Simulation summary

low-density a-InGaZnO<sub>4</sub> model with ρ = 5.53 g·cm⁻³, O atom (neighbours Ga at 1.84 Å (which has 4 O), Ga at 1.87 Å (4 O), In at 2.18 Å (6 O)), pristine structure from quench run 4 by HSE06 ΔSCF on r2SCAN geometries (remark: not checked against measurements; a learned potential made the glass) → core-level O 1s binding-energy shift (relative to its element's mean in the defect-free film) 0.27 eV
OH-terminated amorphous SiO<sub>2</sub> (4.1 OH nm⁻²), O atom (in C2H4O; bonded to C, and to Si of the surface; accepting an H bond from O) of reacted MeCHO (inserted into a surface Si-O bond), areal coverage of 0.69 per square nanometer by r2SCAN ΔSCF on r2SCAN+rVV10 geometries (remark: not checked against measurements; one small patch, and a learned potential made the glass; the surface is metastable, as it has a lower form; other products may be lower) → core-level O 1s binding-energy shift (relative to O bonded to C in gaseous MeCHO) -0.08 eV, initial-state part of the O 1s shift (relative to O bonded to C in gaseous MeCHO) 1.14 eV, final-state (screening) part of the O 1s shift (relative to O bonded to C in gaseous MeCHO) -1.22 eV